[r2SCAN meta-GGA] In7K2(0001) surface (space group No. 164): work function Φ = 2.59 eV
[r2SCAN meta-GGA] SnNi2Sc2(111) surface (space group No. 127), spin polarization neglected: work function Φ = 3.79 eV
[r²SCAN+rVV10] InBiO2(01-12) surface (space group No. 166): work function Φ = 3.86 eV
[r2SCAN meta-GGA] Mg4BaSi3(113) surface (space group No. 123): work function Φ = 3.51 eV
[r2SCAN meta-GGA] CoFe5(151) surface (space group No. 65): work function Φ = 4.44 eV
[r2SCAN meta-GGA] ZnZr2C(010) surface (space group No. 63): work function Φ = 4.57 eV
[r2SCAN meta-GGA] TiPrN2(102) surface (space group No. 59): work function Φ = 3.62 eV
[r2SCAN meta-GGA] CrB-type TaB(001) surface: work function Φ = 3.60 eV [experimental value: TaB (Cmcm): work function 2.9 eV]
[r2SCAN meta-GGA] Co2GdB6(121) surface (space group No. 71): work function Φ = 4.41 eV
[r2SCAN meta-GGA] Sn3Pr5(0001) surface (space group No. 193): work function Φ = 2.67 eV
[r2SCAN meta-GGA] CoNb4Si(211) surface (space group No. 124), spin polarization neglected: work function Φ = 4.27 eV
[r2SCAN meta-GGA] CoTc3(30-31) surface (space group No. 194): work function Φ = 4.82 eV
[r2SCAN meta-GGA] Au2Y5(201) surface (space group No. 15): work function Φ = 3.22 eV
[r2SCAN meta-GGA] Th2YB6C3(10-11) surface (space group No. 191): work function Φ = 3.18 eV
[r2SCAN meta-GGA] Rh3CaB2(11-21) surface (space group No. 191): work function Φ = 3.65 eV
[DFT (PBEsol)] Cu9S5 (space group R-3m), (01-15) surface: work function Φ = 4.90 eV
[r2SCAN meta-GGA] Cu2Ta(21-30) surface (space group No. 191): work function Φ = 5.15 eV
[r2SCAN meta-GGA] cubic perovskite CoSrO3(211) surface: work function Φ = 5.65 eV
[r2SCAN meta-GGA] Pt6Si5(103) surface (space group No. 11): work function Φ = 4.85 eV
[r2SCAN meta-GGA] Rh7Tb3Si4(112) surface (space group No. 12): work function Φ = 4.19 eV
[r2SCAN meta-GGA] Ir3Fe(110) surface (space group No. 221): work function Φ = 4.84 eV
[r2SCAN meta-GGA] NiCoTi2(211) surface (space group No. 225): work function Φ = 3.76 eV
[r2SCAN meta-GGA] Au3CaSi(100) surface (space group No. 129): work function Φ = 4.34 eV
[r2SCAN meta-GGA] Ru5MnTi6(323) surface (space group No. 71), spin polarization neglected: work function Φ = 3.74 eV
[r2SCAN meta-GGA] YAl (space group Pm-3m), (211) surface: work function Φ = 3.12 eV
[r2SCAN meta-GGA] CaLa2Bi2 (space group P4/mbm), (100) surface: work function Φ = 3.05 eV
[r2SCAN meta-GGA] PtPdCeGe2(102) surface (space group No. 129): work function Φ = 3.94 eV
[r2SCAN meta-GGA] Ga2AgTb(041) surface (space group No. 63): work function Φ = 3.87 eV
[r2SCAN meta-GGA] Ni2B(332) surface (space group No. 140), spin polarization neglected: work function Φ = 5.06 eV
[r2SCAN meta-GGA] Sc4SiS2(201) surface (space group No. 65): work function Φ = 3.33 eV
[r2SCAN meta-GGA] Al2ZnAu7(112) surface (space group No. 139): work function Φ = 4.70 eV
[r2SCAN meta-GGA] IrNi4(101) surface (space group No. 87): work function Φ = 4.60 eV